(100) La5CuTi2O7S5 surface (Pnma, No. 62), outermost layer S, subsurface O, from the bulk band edges
functional: r2SCAN meta-GGA
IP: 4.76 eV

(103) BiOSe surface (I4/mmm, No. 139), outermost layer half a layer of Bi, subsurface OSe, from the bulk band edges
functional: r2SCAN meta-GGA
IP: 5.15 eV

(001) PdSiSe3 surface (C2/m, No. 12), outermost layer Se, subsurface Si, from the bulk band edges
functional: HSE06 hybrid DFT
IP: 6.20 eV

SbN2F5 (Immm), (001) surface, ending in 2 F over SbN2F, from the bulk band edges
functional: r2SCAN+rVV10
IP: 10.77 eV